Simulation summary

- Ti3GaB [Pm-3m]: r2SCAN meta-GGA computed energy gap 0.00 eV